Computed values

At the PET-MAD-S 1.6 (machine-learned potential) level, AuBiSr in No. 129 shows a formation energy of -0.75 eV per atom.
According to DFT-PBEsol, dinickel phosphide in No. 140 has a formation energy of -0.33 eV per atom. In the lab, Ni2P (P-62m) shows a formation enthalpy of -44 kcal/mol, or -0.636 eV/atom (298 K).
According to DFT (LDA), Co₃Sr in No. 166 (remark: doubtful: it includes the strain energy of another functional's geometry) has a formation energy of 0.28 eV per atom.
At the optPBE-vdW level, In₂PSn in No. 194 shows a formation energy of 0.01 eV per atom.
At the DFT-r2SCAN level, Fe4Ni2GaPb in P-4m2 (remark: doubtful: it includes the strain energy of another functional's geometry) shows a formation energy of 0.09 eV per atom.
According to DFT-PBEsol, AlCo₇ in No. 225 has a formation energy of -0.07 eV per atom.
At the revTPSS level, SSnTe in No. 24 (remark: doubtful: it includes the strain energy of another functional's geometry) shows a formation energy of -0.24 eV per atom.
According to vdW-DF-cx, Ag₂AlTi₃ in No. 123 (remark: doubtful: it includes the strain energy of another functional's geometry) has a formation energy of -0.12 eV per atom.
According to DFT-r2SCAN, AgNi₈ in No. 139 (remark: doubtful: it includes the strain energy of another functional's geometry) has a formation energy of 0.13 eV per atom.
According to DFT-HSE06, HfTaW₂ in No. 225 has a formation energy of 0.11 eV per atom.
According to DFT-r2SCAN, TiMn2Ga5 in I4/mmm has a formation energy of -0.32 eV per atom.
According to SevenNet-l3i5 (machine-learned potential), Ag₂Al₄IrPt in No. 99 has a formation energy of -0.54 eV per atom.
At the DFT-PBEsol level, Mn6PtPd in Fm-3m shows a formation energy of 0.03 eV per atom.
At the DFT-PBEsol level, B₃Fe₂Ni in No. 155 shows a formation energy of -0.14 eV per atom.
According to DFT-r2SCAN, AgIO₂Sr₂ in No. 166 has a formation energy of -2.11 eV per atom.
At the r2SCAN+rVV10 level, Al₆CuRh₅ in No. 65 shows a formation energy of -0.98 eV per atom.
According to WC, Pd₈TaZr in No. 65 (remark: doubtful: it includes the strain energy of another functional's geometry) has a formation energy of -0.25 eV per atom.
At the optB88-vdW level, AsInSSe₂ in No. 156 (remark: doubtful: it includes the strain energy of another functional's geometry) shows a formation energy of -0.38 eV per atom.
According to DFT (LDA), ordered Si₀.₅Ge₀.₅S₂ in No. 164 has a formation energy of -0.55 eV per atom.
According to MACE-MPA-0 (machine-learned potential), Al₂AsB₂InSb₄ in No. 44 has a formation energy of 0.12 eV per atom.
According to MACE-MPA-0 (machine-learned potential), B7P4Sb3 in R3m has a formation energy of 0.10 eV per atom.
According to PET-MAD-S 1.6 (machine-learned potential), C₂P₂VZr₃ in No. 164 has a formation energy of -1.12 eV per atom.
At the DFT (LDA) level, NSiY₃ in No. 221 (remark: doubtful: it includes the strain energy of another functional's geometry) shows a formation energy of -1.15 eV per atom.
At the rev-vdW-DF2 level, In6S2Se2Te5 in C2/m shows a formation energy of -0.36 eV per atom.